the dissociation step *Ir(CO)<sub>2</sub> → *Ir(CO) + *CO on the (211) facet of Ir was studied in optB88-vdW//rev-vdW-DF2 (remark: this method puts whole depositions too far uphill), where its reaction energy for separately adsorbed reactants and products equals -0.35 eV.
Within optB88-vdW//rev-vdW-DF2, the reaction Ru(hfac)(CO)2* → Ru(hfac)(CO)* + CO* on Ru(0001) (hfac: hexafluoroacetylacetonate) (remark: this method puts whole depositions too far uphill) is found to have a reaction energy for separately adsorbed reactants and products of 0.07 eV.